PtCr₂O₈ (#12), calculated at 300 K by r2SCAN+rVV10 => lattice thermal conductivity κL 3.7 W/m·K, monoisotopic lattice thermal conductivity 3.7 W/m·K, phonon thermal conductivity for a grain size of 100 nm 2.9 W/m·K, lattice thermal diffusivity 1.6 mm²/s, heat capacity at constant volume (Cv) 2.31 MJ/(m³ K), anharmonic linewidth/frequency (heat-capacity-weighted, %) 2.8
Lu4Zr3O12 (P-1), at 600 K by r2SCAN meta-GGA => lattice thermal conductivity along the a axis 2.5 W/m·K, lattice thermal conductivity κl in the b direction 3.0 W/m·K, c-axis phonon thermal conductivity kph 2.5 W/m·K
Ga₂TeS₂ (#109), calculated at 600 K by r2SCAN+rVV10 => lattice thermal conductivity κL 2.1 W/m·K, monoisotopic lattice thermal conductivity 2.1 W/m·K, phonon thermal conductivity for a grain size of 100 nm 1.2 W/m·K, lattice thermal diffusivity 1.3 mm²/s, heat capacity at constant volume (Cv) 1.59 MJ/(m³ K), anharmonic linewidth/frequency (heat-capacity-weighted, %) 2.7
Ca5Sb3F (I4/mcm), at 600 K by r2SCAN+rVV10 => lattice thermal conductivity along the a axis 0.70 W/m·K, lattice thermal conductivity κl in the b direction 0.70 W/m·K, c-axis phonon thermal conductivity kph 0.77 W/m·K
Cu₂MgSiSe₃S (#8), calculated at 300 K by r2SCAN meta-GGA => lattice thermal conductivity κL 4.6 W/m·K, monoisotopic lattice thermal conductivity 4.6 W/m·K, phonon thermal conductivity for a grain size of 100 nm 2.1 W/m·K, lattice thermal diffusivity 2.6 mm²/s, heat capacity at constant volume (Cv) 1.79 MJ/(m³ K), anharmonic linewidth/frequency (heat-capacity-weighted, %) 2.5
Au₂O₃ (#43), calculated at 600 K by r2SCAN meta-GGA => lattice thermal conductivity along the a axis 22 W/m·K, lattice thermal conductivity κl in the b direction 17 W/m·K, c-axis phonon thermal conductivity kph 8.2 W/m·K
Ni3Sn-type Ti₃In, calculated at 600 K by r2SCAN meta-GGA (remark: metallic, and in good metals electrons carry most of the heat; by r2SCAN, their part is 10 W/(m K) at 300 K; the lattice part leaves out scattering by electrons, so may be too high) => lattice thermal conductivity κL 4.5 W/m·K, monoisotopic lattice thermal conductivity 4.6 W/m·K, phonon thermal conductivity for a grain size of 100 nm 3.7 W/m·K, lattice thermal diffusivity 2.0 mm²/s, heat capacity at constant volume (Cv) 2.27 MJ/(m³ K), anharmonic linewidth/frequency (heat-capacity-weighted, %) 1.5
Cu₂MgSnSe₄ (#111), calculated at 300 K by r2SCAN meta-GGA => lattice thermal conductivity κL 5.2 W/m·K, monoisotopic lattice thermal conductivity 5.2 W/m·K, phonon thermal conductivity for a grain size of 100 nm 2.5 W/m·K, lattice thermal diffusivity 3.1 mm²/s, heat capacity at constant volume (Cv) 1.64 MJ/(m³ K), anharmonic linewidth/frequency (heat-capacity-weighted, %) 2.3